First-principles data

[Hf(C6H4O2)(OH)(H2O)4]⁺(aq), pentagonal bipyramidal, singlet, ligand bound by 2 phenolic O; ligand, in any protonation state: catecholate / B3LYP-D4/C-PCM with no outer waters / Hf–O(phenolic) bond length: 2.084 Å / length of the Hf–O(H) bond: 1.992 Å / shortest Hf–O(water) distance: 2.274 Å / Hf–H2O bond length (max): 2.347 Å
gas-phase dissociation triaz → (CH3)2CHNNN + iPr, parent molecule: the neutral radical of the 1,3-diisopropyltriazenido ligand / CCSD(T)//ωB97X-D3(BJ) (remark: not checked against measurements) / bond strength (BDE, 0 K): 0.62 eV
strained SiO2 cluster model Si(OH)2O(SiH2O)2 (ring), Si-O bond of Si(OH)2-O, aqueous cleavage by H3PO4 with H3O⁺, with 3 extra water molecules treated explicitly, 1 mol L⁻¹ preassembled etchant, via an associative pathway / r²SCAN-D4/SMD//B3LYP-D4 (remark: this method missed its lab check) / ΔG of the product complex vs. separated reactants (25 °C): 10.4 kJ/mol
initially bare Mo(110), then modified (added Cl: 7.2 per nm²), recoil ejection of MoCl from the surface, kick along the outward normal to the group MoCl as a whole with ligands that it shared with its neighbours, which has 10 Mo-Mo, 1 Mo-Cl and 2 Cl-Mo bonds to the surface and whose Mo lies 1.90 Å below the highest atom, 0.84 nm² cell at 0 K / r²SCAN+rVV10 on r²SCAN geometries (remark: the same calculation in r2SCAN missed its lab check on differences between elements' cohesive energies) / unrelaxed removal energy of neutral MoCl (all atoms fixed): 8.76 eV
amorphous In-Zn oxide (In:Zn = 5:1), O atom (bonded to 3 In and 1 Zn; 3.26 Å from the defect) at an O vacancy (charge 0; the missing O was bonded to 2 In and 2 Zn; nearest metals In at 1.6 Å, Zn at 1.9 Å, In at 2.2 Å, Zn at 2.7 Å and In at 3.8 Å) / LAK on r²SCAN geometries (remark: such values missed their lab check; a learned potential made the glass; it may ionize in a larger cell) / oxygen-17 quadrupolar coupling C_Q: -1.78 MHz
α-cristobalite SiO2(101) with 4.9 × 10¹⁴ NH2 cm⁻², etch step (*O)2SiF2 + H2O(g) → (*O)SiF2(OH) + *OH (H2O breaking the Si-O back bond; once the site has reacted with 1 HF), 1.63 nm² supercell / rev-vdW-DF2//r²SCAN+rVV10 (remark: not checked against measurements; the surface is metastable, as it has a lower form) / E_ads = E(surface + reactant) − E(surface) − E(reactant): -0.44 eV / ΔE_rxn from isolated reactants to product: 0.10 eV / net energy change from non-interacting reactants to product at the preferred site among those tested: -0.37 eV
C-type Y2O3, silicon–zirconium complex (Si_Y–Zr_Y), charge +1, spin 1/2, on the Y site with 6 O at a mean 2.28 Å and the Y site with 6 O at a mean 2.28 Å, about C1 symmetry, nucleus: O with 1 Zr at 2.19 Å and 3 Y at 2.25 to 2.34 Å, 2.19 Å from the atom with the most spin / HSE (remark: this charge is never the stable one) / PAW-sphere p spin population of the atom: 0.008 electrons
an extra K atom in amorphous HfAl2O5, charge +1, mean over cells / r²SCAN (remark: a learned potential made the glass) / Bader charge of K in the initial-state minimum before the hop: 0.81 e / total magnetization at the starting point of the migration path: 0.0 Bohr magnetons / nearest-neighbour distance of K in the initial state of migration: 2.43 Å / E_strain of the glass (initial state of migration): 0.38 eV